Simulation summary

crystal; symmetry; system; functional; remark; result
O1 Po1 Sr2; P4/nmm; -; hybrid DFT (HSE06); -; theoretical band-gap energy 2.6 eV
Cu1 Sn3 Sr1; I4mm; -; hybrid DFT (HSE06); -; lowest Γ-point phonon frequency excluding acoustic modes (imaginary reported as negative) 58.62 cm⁻¹
PtIr2Cu3; P-6m2; +1.5% biaxial strain in the (0001) plane; hybrid DFT (HSE06); -; theoretical band-gap energy 0.0 eV
Ba1 In1 Pt1 Sn2; Imm2; -; LDA (VWN); -; density of electronic states g(E) within roughly 0.2 eV on either side of the Fermi level 0.421 states/eV per atom
As1 La1 Zr1; P4/nmm; -; HSEsol; without LO-TO splitting; highest Γ-point phonon frequency 261 cm⁻¹
Cu1 Fe1 O6 Sr2; R-3; -; DFT (r2SCAN); -; "density of electronic states g(E) within roughly 0.2 eV on either side of the Fermi level 0.351 states/eV per atom; spin polarization near E_F -71.04 %; highest spin magnetic moment among all atomic sites 2.520 Bohr magnetons"
Cs1 K1 Li2 S4 Sn2; Cm; -; PET-OMAD-S (machine-learned potential); -; mean atomic volume 27 Å³ per atom
Cd3 S3 Se1 Sn1; R3m; with the lattice vectors of Pb3SnS3Se; BEEF-vdW; -; theoretical band-gap energy 0.5 eV
Sn1 Sr1 Zn1; P63/mmc; -; hybrid DFT (HSE06); -; theoretical band-gap energy 0.0 eV
Ba1 Mn2 Sn2; I4/mmm; shear strain of +2.25% between the [100] and [001] directions; hybrid DFT (HSE06); -; magnetization M 0.0 μ_B/atom
In4NP2Sb; P3m1; -; DFT (PBEsol); -; lowest Γ-point phonon frequency excluding acoustic modes (imaginary reported as negative) 28.57 cm⁻¹
Cl5 Fr2 Na3; C2/m; -; PET-MAD-S 1.6 (machine-learned potential); -; mean atomic volume 31 Å³ per atom